monoclinic Ga2O3, Mn_Ga, charge +1, spin 3/2, on the Ga site with 6 O at a mean 2.00 Å, about Cs symmetry, nucleus: O with 2 Ga at 1.87 to 2.00 Å and 1 Mn at 1.88 Å, 1.88 Å from the atom with the most spin, mean of 2 alike by r2SCAN on HSE06 geometries (remark: in a test radical the isotropic part was over 25% off the all-electron value) => isotropic part of the ¹⁷O hyperfine tensor -2.55 MHz, electron–nuclear dipolar coupling constant T for ¹⁷O (A∥ = A_iso + 2T) 3.56 MHz
aqueous cleavage of the Zn-O bond of Zn(OH)(H2O)2-OZn(OH)(H2O)2 (a cluster model of an oxide of In, Ga, Zn or Sn, such as IGZO or ITO) by HF with H3O⁺, extra explicit H2O: 3, etchant: 1 mol/L, preassociated, pathway: metal binds incoming ligand first by r2SCAN-D4/SMD//B3LYP-D4 (remark: this method missed its lab check; includes the metal's uptake of water; the metal may hold too few waters; forms with a further bridge, which can be much lower, were left out) => Gibbs free energy of association of the separated reactants into the reactant complex at 25 °C -94.4 kJ/mol, free energy of the Zn–F bond-forming transition state TS1 relative to the isolated reactants at 25 °C -86.7 kJ/mol, Gibbs free energy change from the separated reactants to the bond-intact intermediate bearing a new non-water ligand on the metal center at 25 °C -94.1 kJ/mol, G(TS2) − G(separated reactants) for the Zn–O bond-breaking step at 25 °C -68.8 kJ/mol, ΔG(separated reactants → product complex) at 25 °C -85.7 kJ/mol
the aqueous oxidation of the Ge-Ge bond of Ge(GeH3)(OH)2-GeH3 (a cluster model of germanium) by HOCl, 3 further explicit waters, etchant at 1 mol/L, multistep oxidation by PBE0-D3(BJ)/SMD//B3LYP-D4 (remark: this method missed its lab check; B3LYP-D4 and ωB97M-V disagree, so the saddle may be misplaced; ωB97M-V's barriers for Ge and SiGe are far above those from measured etch rates) => activation free energy at 25 °C (largest rise from the reactants or any earlier minimum) 82.1 kJ/mol, log10(k_Eyring/s⁻¹) per bond at 25 °C with 1 mol/L etchant -1.6
bare Mo(110), band of the in-plane vibration of H bonded to three Mo (mixed with the up-and-down vibration of H bonded to three Mo; the lower in wavenumber of 2 such; one mode per cell) at the reacting site before the step Cl* + H* → HCl (earlier: HCl dissociates at a bond to H), 1.1 nm² cell by rev-vdW-DF2 (remark: not checked against measurements) => IR band intensity per simulation cell (electric field along the surface normal) 0.3 km/mol
AlNi (Pm-3m), In_Al by RPBE (remark: not checked against measurements) => ΔE_f relative to the most stable In site (Ni-rich limit set by E_f = 0 for a native defect) 0.00 eV, ΔE_f relative to the most stable In site (Al-rich limit set by E_f = 0 for a native defect) 0.00 eV, relative formation energy of In (most stable site = 0) at chemical potentials midway between the two limits 0.00 eV
clean InP(110) surface after uptake of 5.4 F atoms/nm², 1.47 nm² slab cell by r2SCAN+rVV10 (remark: a rebuilt layer, which a real surface needn't reach) => initial mean Bader charge on lifted surface P with 6 bonds to added F -0.82 e, mean net Bader charge after modification, lifted surface P atoms bonded to 6 added F atoms 4.02 e
Si(001) with an overlayer of Al2O3, Si dangling bond (backed by three Si) (charge 0; spin moment 1 μB; 0.6 Å into the Si from the interface; nearest its centre are Si at 0.0 Å, Si at 2.3 Å and Si at 2.3 Å) in a stack by PBEsol on HSE06 geometries (remark: atoms' shifts narrowly missed their lab check; one small model of the interface) => defect-induced initial-state Si 2p binding-energy shift averaged over 2 atoms 3.9 Å from the defect center 0.01 eV, defect-induced initial-state Si 2p binding-energy shift averaged over 3 atoms 4.1 Å from the defect center 0.00 eV, initial-state shift in the 1s binding energy of one oxygen atom caused by the defect centered 4.1 Å away 0.01 eV, initial-state shift in the 1s binding energy of one oxygen atom caused by the defect centered 4.3 Å away 0.00 eV, initial-state shift in the 1s binding energy of one oxygen atom caused by the defect centered 4.4 Å away 0.00 eV
gas-phase dissociative ionization e⁻ + SiH3(OEt) → SiH2(OEt) + H⁺ + 2 e⁻ by ωB97M-V//ωB97X-D3(BJ) (remark: not checked against measurements) => thermochemical threshold at 0 K 17.40 eV
HCl adsorbed on Si-terminated CoSi2(111) precovered with 5.4 SiCl per nm², 1.12 nm² cell by rev-vdW-DF2 => net QTAIM charge on the adsorbate -0.08 e, adsorbate-induced work function change 0.15 eV, wavenumber of the stiffest harmonic adsorbate mode 2442 cm⁻¹
short-circuited TiC(111)/Hf0.5Zr0.5O2(001)/TiC(111) capacitor with a polar Pca2_1 film and Ti-terminated electrodes, NaCl-type TiC strained onto a cation-ordered film of 8 cation planes, sharp-interface monodomain model, polarization relative to the cubic CaF₂-type structure by r2SCAN+rVV10 (remark: not checked against measurements; the film became distorted at an interface) => ratio of the out-of-plane polarization in the middle of the film to that of the bulk 92 %
TlNa2 (C2221), r2SCAN-relaxed structure, a < c < b by r2SCAN + spin-orbit coupling (remark: its Fermi surface is small, so slight doping could change this greatly) => Sharvin conductance per unit area through the (111) plane 0.0519 ×10¹⁵ S/m²
NH3 on the Al/Rh-terminated (110) surface of RhAl by optB88-vdW//rev-vdW-DF2 (remark: the same calculation in rev-vdW-DF2 missed its lab check) => ΔE_ads (negative for stable adsorption) -0.85 eV
amorphous In-Ga-Zn-O (In:Ga:Zn = 1:3:2), O atom (bonded to 2 In and 2 Zn at 1.98 to 2.21 Å), sample 2, generated by quenching, no defect introduced by LAK on r2SCAN geometries (remark: such values missed their lab check; a learned potential made the glass) => ¹⁷O quadrupolar coupling constant C_Q 2.52 MHz
defect complex of an oxygen vacancy and an added nitrogen atom near the a-HfO2/a-InGaZn4O7 heterointerface, at a depth of 2.7 Å in amorphous InGaZn4O7 from interface 1 by HSE06 hybrid DFT (remark: one site in one model) => total spin moment in charge state 0 1 μB, nearest-neighbour distance of the N atom (N–Ga), q = 0 1.914 Å, atomic charge of N in the intrinsic atomic orbital basis, charge state 0 -1.11 e, maximum Hirshfeld spin moment on a single atom (N), charge state 0 0.72 μB
surface reaction CHCCH(a) → CHC(a) + CH(a) over Si-terminated IrSi(011) (axes b < a < c) by harmonic transition-state theory on r2SCAN+rVV10//rev-vdW-DF2 (remark: the same calculation in rev-vdW-DF2 missed its lab check on barriers) => log10 of the rate constant of the forward reaction in s⁻¹ at 200 °C -6.4, log10 of the rate constant of the forward reaction in s⁻¹ at 300 °C -2.9, log10 of the rate constant of the forward reaction in s⁻¹ at 400 °C -0.4, 300 °C reverse rate constant per site at unit coverages, log10(k/s⁻¹) 3.6
C diffusion along the coincidence interface of Rh(111) with β-Si3N4(0001), domain-matched at 25:3 surface unit cells, 30° twist, Si3N4 carrying strains of 2% and 2% by GGA-PBEsol (remark: the same calculation in r2SCAN missed its lab check; an idealized interface) => C interstitial migration barrier along [-101] 1.69 eV, C interstitial migration barrier along [1-21] 1.69 eV
Ta cluster with 4 atoms on Ru(0001), adsorbed without reacting with the surface by RPBE (remark: the same calculation in r2SCAN+rVV10 missed its lab check) => energy of the heaped or upright form less the flat-lying form 1.61 eV
an adlayer of CHC on Al/Ru-terminated RuAl(110), 1.01 nm² cell by optB88-vdW//rev-vdW-DF2 (remark: not checked against measurements) => mean energy of formation per adsorbate from CH4(g) and H2(g) at 1.0 per nm² 2.33 eV, mean energy of formation per adsorbate from CH4(g) and H2(g) at 2.0 per nm² 2.27 eV, mean energy of formation per adsorbate from CH4(g) and H2(g) at 3.0 per nm² 2.29 eV, mean energy of formation per adsorbate from CH4(g) and H2(g) at 3.9 per nm² 2.27 eV, mean energy of formation per adsorbate from CH4(g) and H2(g) at 4.9 per nm² 2.47 eV, mean energy of formation per adsorbate from CH4(g) and H2(g) at 5.9 per nm² 2.57 eV
wurtzite-structured GaN(0001) thin film with boron-terminated ZrB2(0001) top and bottom electrodes shorted together, single-domain film of 8 cation layers, abrupt interfaces, AlB2-type ZrB2 coherently strained to the film by r2SCAN+rVV10 (remark: not checked against measurements; sensitive to the k-mesh; a band edge is near the Fermi level in r2SCAN+rVV10, so carriers may spill into the film) => internal electric field along the film normal (positive along the polarization) 7.3 MV/cm
hydroxylated α-cristobalite SiO2(101) with 4.9 single silanols per nm², etch step (*CH2)(*O)2SiF + HF(g) + H2O(g) → (*O)2SiF2 + *CH3 + H2O(g) (HF breaking the Si-C back bond, with H2O as the proton's relay; CH2 in place of one of the site's O neighbours), 1.63 nm² slab cell by transition-state theory on ωB97M-V//r2SCAN+rVV10 (remark: r2SCAN+rVV10 missed its lab check on barriers) => log10 of the rate constant (s⁻¹) from the adsorbed state at 25 °C -26.4, log10 of the rate constant (s⁻¹) from the adsorbed state at 250 °C -10.1, log10 of the rate constant (s⁻¹) from the adsorbed state at 600 °C -1.4
the gas-phase dissociative ionization e⁻ + SiMe2(NHtBu) → SiMe(NHtBu)⁺ + CH3 + 2 e⁻ by r2SCAN-D4//ωB97X-D3(BJ) (remark: not checked against measurements) => thermochemical threshold at 0 K 9.29 eV
native cobalt oxide, modelled as wurtzite CoO(0001) with 5.7 bridging OH/nm², HfCl4 adsorbed on a full inhibitor layer of acetic acid (bound by AcOH + OH* → C2H3O2* + H2O; 5.7 per nm²), less one molecule per cell,, in-plane cell area 1.40 nm² by r2SCAN+rVV10 => smallest separation between an Hf atom of the molecule and an O atom of an inhibitor 2.42 Å, minimum Cl(molecule)–Co(surface) distance 2.29 Å, minimum Hf(molecule)–O(surface) distance 2.07 Å, vertical distance of the precursor's Hf above the undisturbed layer's highest heavy atom -0.5 Å, q_Bader of the adsorbed molecule -0.07 e
CsCl-type RhAl(110) under a thin melt-quenched TaN layer, layer of 44 atoms per nm², mean of 2 samples, 100 Å² surface cell by r2SCAN meta-GGA (remark: not checked against measurements; a learned potential made the layer; a wider cell would probably scatter more) => k∥-conserving fraction of electron reflection 0.62, interband share of electron reflection 0.24
gas-phase reaction ScCp2(OiPr) → ScCp2 + OiPr by a collision-limit estimate on PBE0-D3(BJ) (remark: not checked against measurements) => upper limit of log10 k∞ (k∞ in s⁻¹) at 200 °C -26.8, upper limit of log10 k∞ (k∞ in s⁻¹) at 300 °C -18.6, upper limit of log10 k∞ (k∞ in s⁻¹) at 400 °C -12.9
amorphous In-Ga-Zn-O (In:Ga:Zn = 1:1:2), O atom (bonded to 1 In and 3 Zn; 3.09 Å from the defect) at an O vacancy holding two H (charge +2; as one H on metal and a hydroxyl; the missing O was bonded to 2 In and 2 Zn; nearest metals In at 2.0 Å, Zn at 2.5 Å, In at 2.8 Å, Zn at 3.1 Å and Zn at 3.5 Å) by LAK on r2SCAN geometries (remark: such values missed their lab check; a learned potential made the glass) => ¹⁷O quadrupolar coupling constant C_Q -2.98 MHz
amorphous In-Ga-Zn-O (In:Ga:Zn = 3:2:1), O atom (bonded to 2 In, 1 Ga and 1 Zn at 1.96 to 2.19 Å), sample 2, generated by quenching, no defect introduced by LAK on r2SCAN geometries (remark: such values missed their lab check; a learned potential made the glass) => ¹⁷O quadrupolar coupling constant C_Q 1.86 MHz
gas-phase dissociative electron attachment e⁻ + WCl5(NCMe) → WCl4(NCMe) + Cl⁻, NCMe: acetonitrile by B2GP-PLYP-D3(BJ)//ωB97X-D3(BJ) (remark: not checked against measurements) => thermochemical threshold at 0 K -0.80 eV
GaN(10-10), with one NH2 on each top Ga and one H on each top N, O atom (in ClMoO2; bonded to Mo; accepting an H bond from N) of the adsorbed product of the step N-H* + MoO2Cl2 → N-MoO2Cl* + HCl, coverage 1.01 per nm² by r2SCAN ΔSCF on r2SCAN+rVV10 geometries (remark: its lab check passed, but had no case like this; the product may have lower forms) => O 1s XPS binding energy referred to the vacuum level of the surface before adsorption and calibrated to a single measured peak 534.27 eV
am-InGaZnO4, O atom (neighbours Ga at 1.81 Å (which has 4 O), Ga at 1.85 Å (4 O), Zn at 2.08 Å (4 O)), sample 5, generated by quenching, no defect introduced, smeared by 1 eV, energy axis anchored to the peak position measured for ZnO by LAK with a full core hole on r2SCAN geometries (remark: such values missed their lab check; a learned potential made the glass) => O K-edge onset energy (σ = 0.25 Mb) 532.67 eV, centroid energy of the O K-edge absorption spectrum between 528 and 548 eV 538.46 eV, O K-edge XAS peak position (only peak) 535.6 eV
otherwise clean Ge(001)-2×1, strained by −1.5% in its plane, reaction H* + H* → H2(g) (recombinative desorption) at neighbouring atoms of two dimers in one row (Ge-H and Ge-H), 2.48 nm² cell by RPBE//r2SCAN+rVV10 (remark: r2SCAN+rVV10 missed its lab check on barriers) => forward reaction barrier, E_a,fwd 1.24 eV, reverse barrier from the adsorbed products 0.78 eV
nitrogen incorporated in place of oxygen in an amorphous In-Ga-O network (In-to-Ga ratio of 1 to 1), at an O site originally bonded to Ga at 1.82 Å, In at 2.03 Å, Ga at 2.11 Å, Fermi level at the conduction band minimum, against ½N2 and ½O2 by HISS (remark: a learned potential made the glass; not checked against measurements, and a related check on crystals missed; one site in one model; includes a lasting rearrangement of the glass) => formation energy at charge -1 3.37 eV
H at an interstitial site in amorphous In-Ga-Zn oxide (In:Ga:Zn = 1:4:1 at. ratio), 174-atom model no. 1 by r2SCAN meta-GGA (remark: a learned potential made the glass; the activation energy is too high, to judge by measurements) => effective long-range hopping barrier with the deepest site as energy zero, charge +1 1.24 eV